DFT results

| Crystal | System | Method | Remark | Result |
|---|---|---|---|---|
| Si(001) 2×1 surface with the first layer replaced by Ge, without co-adsorbates | reaction SiHCl* → Si* + HCl(g) (elimination from an adsorbed fragment; the group's Cl leaves with one of its own H atoms) bridging neighbouring atoms of two dimers in one row (Ge and Ge), 2.36 nm² surface cell | r2SCAN+rVV10 | the saddle covers only part of the step | Cl-H distance at the transition state (a bond that the reaction forms) 2.64 Å; Si-Cl distance at the transition state (a bond that the reaction breaks) 2.35 Å; Si-H distance at the transition state (a bond that the reaction breaks) 1.49 Å; lower bound on the transition state's imaginary frequency 107 cm-1 |
| Si(001)-2×1 surface with a single subsurface C atom beneath the reactive site, otherwise clean | reaction Cl* + H* → HCl(g) (recombinative desorption) at neighbouring atoms of two dimers in one row (Si-Cl and Si-H), 2.36 nm² surface cell | r2SCAN+rVV10 | a bare dimer is flat rather than buckled in some state | Cl-H distance at the transition state (a bond that the reaction forms) 1.44 Å; Si-H distance at the transition state (a bond that the reaction breaks) 2.19 Å; Si-Cl distance at the transition state (a bond that the reaction breaks) 2.51 Å; lower bound on the transition state's imaginary frequency 242 cm-1 |